Computed values

Formula; Space group; Case; Method; Remark; Result
NiAl6; R-3; (11-20) surface, 11.0 Å film; HSE06; -; density of electronic states g(E) within roughly 0.2 eV on either side of the Fermi level 0.300 states/eV per atom
sodium tin selenide (Na4SnSe4); P-42_1c; -; PET-MAD-S 1.6 (machine-learned potential); -; E_f -1.10 eV/atom
vanadium aluminum oxide (VAlO3); P2_1/m; -; HSE06; not the ground state; theoretical band-gap energy 3.02 eV
nickel bismuth telluride (NiBiTe); P3m1; -; SevenNet-l3i5 (machine-learned potential); -; compression modulus 42 GPa
Rb2HOCl; P21/m; (010) surface, 6.6 Å film; HSE06; -; theoretical band-gap energy 4.20 eV
gallium selenide; -; 2D sheet; HSE06; -; ionization energy 6.03 eV
Ga3Al2P5; C2; -; PET-OMat-S (machine-learned potential); -; volume 20.9 Å³/atom
IrRhNi2Al4 intermetallic; P4/mmm; copper on the nickel site (Cu(Ni)), 1 out of 8; PBEsol; -; "lattice constant a 2.938 Å; cell parameter along the c axis 11.67 Å; doped-site bond distance d_avg, averaged over the 8 nearest neighbours 2.527 Å; relative change in volume per atom 0.517 %"
HfTi2Zn3 intermetallic; P4/mmm; -; PET-OMat-S (machine-learned potential); -; volume 16.4 Å³/atom
Ca2PtAu intermetallic; Amm2; (010) surface plane, 3.9 Å thin film; HSE12s; -; theoretical band-gap energy 0.00 eV
Ag4In4TeSe7; P1; -; MACE-MPA-0 (machine-learned potential); -; volume 30.0 Å³/atom
CoAs2O6; P-31m; (10-11) surface plane, 6.1 Å thin film; HISS; not the ground state; ionization energy 9.30 eV
CaScZnGa; -; (110) film, about 7 Å thick; r2SCAN; -; density of electronic states g(E) within roughly 0.2 eV on either side of the Fermi level 0.564 states/eV per atom
V3Mo2Cr4; P-3m1; (10-10) surface, 3.6 Å film; HSE06; doubtful: it includes the strain energy of another functional's geometry; surface energy γ 3.32 J/m²
NbW4Mo intermetallic; C2/m; (100) surface plane, 7.8 Å thin film; r2SCAN+SOC; -; theoretical band-gap energy 0.00 eV
TaMo2 intermetallic; P4/mmm; (110) surface plane, 6.7 Å thin film; vdW-DF3-opt1; -; electron work function 4.83 eV
Li6Ni2Ag; C2/m; -; r2SCAN; -; volume 13.8 Å³/atom
Hf2In4Ga intermetallic; P4/mbm; -; r2SCAN; -; "lattice constant a 10.11 Å; cell parameter along the c axis 3.041 Å"
CoAu2CuSn4 intermetallic; P2/m; platinum on the copper site (Pt(Cu)), 1 out of 4; HSE06; -; energy of substitution -1.37 eV
Sc3PtGa5 intermetallic; P-62m; (10-10) surface plane, 5.7 Å thin film; HSE06; -; density of electronic states g(E) within roughly 0.2 eV on either side of the Fermi level 0.724 states/eV per atom
RbNaTlBi intermetallic; -; film, in (11-20) orientation,, thickness ≈ 11 Å, indices referred to the ordered cell, In substituted for the outermost Na; HSE12s; -; theoretical lowest direct band-gap energy E_dir 0.666 eV
GaSi2GeC3N; Pm; -; AFQMC; -; cohesion energy 5.776 eV/atom
SrIn2SnO6; R3; Ga substituting for Sn, 1 in 4; M05-2X; -; "theoretical energy of the lowest unoccupied state relative to the highest occupied state 3.287 eV; total spin moment ms of the cell 1 Bohr magnetons; maximum spin magnetic moment on a single atom 0.278 Bohr magnetons"
strontium molybdenum oxide (Sr3MoO6); R-3; neutral strontium interstitial (Sr(i)), 40-atom simulation cell; PBEsol; -; "total spin moment ms of the cell 2 Bohr magnetons; maximum spin magnetic moment on a single atom 0.442 Bohr magnetons"